{"compound": "zinc indium tin arsenide ZnIn2SnAs4", "space_group": "I-42m, no. 121", "system": "P replacing As, 1 out of 16", "method": "BEEF-vdW", "remark": "doubtful: it includes the strain energy of another functional's geometry", "substitution energy [eV]": 0.0}
{"compound": "yttrium scandium selenide YScSe2", "space_group": "P-3m1, no. 164", "system": "(10-10)-oriented surface, 9.9 Å thin film", "method": "r²SCAN+SOC", "remark": "doubtful", "density of states within about 0.2 eV of the Fermi level [states/eV per atom]": 0.664}
{"compound": "intermetallic ZnIr2Sn2", "space_group": "P-3m1, no. 164", "method": "PBEsol", "bulk modulus [GPa]": 159}
{"compound": "PbAt2", "space_group": "P63mc, no. 186", "method": "r²SCAN+rVV10", "calculated band gap [eV]": 1.9}